* amorphous multicomponent oxide with In, Ga and Zn cations in a mole ratio of 5:1:3, O atom (bonded to 2 In and 2 Zn; 2.91 Å from the defect) at interstitial H (charge +1; as a hydroxyl; nearest metals Zn at 2.3 Å, Zn at 2.6 Å, In at 2.6 Å, In at 2.6 Å and Ga at 2.8 Å): HSE06 on r²SCAN geometries (remark: such values missed their lab check; a learned potential made the glass) ¹⁷O quadrupolar coupling constant C_Q 3.85 MHz
* the reaction Ta(NH2)I* → Ta(NH2)* + I* on N-terminated ε-TaN(10-11): rev-vdW-DF2 (remark: this method missed its lab check) reaction barrier measured from the adsorbed reactant 0.13 eV
* H-passivated Si(001)-2×1, except at the reaction site, with a single subsurface Ga atom just below that site, reaction Si2H6(g) → SiH3* + SiH3* (dissociative adsorption) at the two atoms of one dimer (bare Si and bare Si), surface cell area 2.36 nm²: RPBE//r²SCAN+rVV10 (remark: not checked against measurements) ΔE_ads before reaction (negative if bound) 0.31 eV, reaction energy relative to the separated reactants -1.31 eV
* the aqueous cleavage of the Si-N bond of SiF3-NHSiH3 (a cluster model of silicon nitride) by HF2⁻, 3 further explicit waters, etchant at 1 mol/L, associative path: DLPNO-CCSD(T)/CBS//B3LYP-D4 plus ωB97M-V/SMD solvation (remark: this method missed its lab check) Gibbs free energy of the reactant complex relative to the separated reactants at 25 °C 26.6 kJ mol⁻¹, ΔG of the first intermediate (adduct) vs. separated reactants at 25 °C -17.9 kJ mol⁻¹, relative free energy at 25 °C of the adduct formed as the second intermediate, with the sum of the isolated reactants set to zero -3.9 kJ mol⁻¹, relative Gibbs energy of the third transition state (Si-O bond formation, 25 °C, separated reactants = 0) 1.2 kJ mol⁻¹, ΔG(INT3, adduct) vs. separated reactants at 25 °C -45.5 kJ mol⁻¹, ΔG‡ of TS4 measured from the separated reactants at 25 °C (Si–N scission and H transfer) -24.8 kJ mol⁻¹
* Si_Sn defect in a free-standing 1T-SnS2 monolayer: rev-vdW-DF2 (remark: not checked against measurements) formation energy when neutral (from diamond-structure Si and α-Sn) -0.09 eV
* O3 adsorbed on amorphous HfO2 with 6.7 F per nm², undissociated, 0.84 molecules/nm²: r²SCAN+rVV10 (remark: the gap nearly closes, so it's sensitive to the cell and method; one small patch, and a learned potential made the glass; the surface is metastable, as it has a lower form) minimum O-Hf distance between adsorbate O and surface Hf 2.34 Å, maximum adsorption-induced O–O bond length change 0.061 Å
* a-SiO2 with 4.1 Si-CH3 groups/nm², etch step (*O)3Si(CH3) + HF(g) + HF(g) → (*O)2SiF(CH3) + *OH + HF(g) (HF breaking the Si-O back bond, with a second HF as the proton's relay), reacting Si initially has nearest neighbors O at 1.62, 1.64 and 1.67 Å and C at 1.85 Å and loses its bond to the one at 1.62 Å, 1.45 nm² cell: HSE06-D3(BJ)//r²SCAN+rVV10 with a CCSD(T) cluster correction (remark: not checked against measurements; may include the release of crowding strain; one patch of a glass that a learned potential made; one site of one small amorphous model) reaction energy from separated reactants to separated products -0.07 eV, energy of reaction from infinitely separated reactants to surface-bound products prior to desorption -0.39 eV
* electron-attachment-induced SH loss from gas-phase SeH(SH) giving SeH⁻: CCSD(T)//ωB97X-D3(BJ) (remark: not checked against measurements) reaction threshold energy from thermochemistry at 0 K 0.17 eV